Calculated properties

r2SCAN+rVV10 gives the reaction HfCl4 → HfCl3* + Cl* at a full inhibitor layer of ethanol (bound by EtOH + OH* → C2H5O* + H2O; 5.9 per nm²), less one molecule per cell, on amorphous HfO₂ with 6.7 OH per 100 Å² of surface (1.19 nm² surface unit cell) (remark: one patch of a glass that a learned potential made) a qB(reacting O, TS) from Bader charge analysis of -1.36 e and a qB(reacting Cl, TS) from Bader charge analysis of -0.71 e.
PBEsol predicts that a nearest-neighbor Cl_O–V_O pair in alpha-quartz germanium(IV) oxide (lowest-energy state along the hop path) (remark: a rival form or path lies close; not checked against measurements) has a relaxation volume in charge state +1 with the Fermi level at the valence band maximum of 0.2 Å3 and a charge-state +1 relaxation volume, Fermi level pinned to the conduction band edge of 5.1 Å3.
r2SCAN predicts that an O atom (bonded to 1 In, 1 Ga and 2 Zn at 1.86 to 2.24 Å) in a-InGaZnO₄ model prepared by cooling at 3 K/ps (quenched, defect-free, sample ID 8) (remark: such values missed their lab check; a learned potential made the glass) has a C_Q(¹⁷O) of 2.76 MHz and an asymmetry parameter η of the electric field gradient tensor of 0.81.
r2SCAN+rVV10 predicts that the reaction PH3(g) + H* → PH2* + H2(g) (exchange with a surface group; the two bonds swap partners) at a surface Si atom that is rebonded to a step on hydrogen-terminated Si(001)-2×1 surface with SB steps in the rebonded configuration (surface cell area 4.73 nm²) (remark: not checked against measurements) has an activation barrier from the adsorbed state of 2.14 eV, a ΔE‡ measured from the infinitely separated reactants of 1.90 eV, a reverse barrier from the adsorbed products of 2.21 eV and an energetic span δE, max(Ej − Ei) with state j after state i, desorption included of 2.14 eV.